Q: What does MACE-MPA-0 (machine-learned potential) give for Ti2Ag [I4/mmm]?
A: The volume is 17.2 Å³/atom.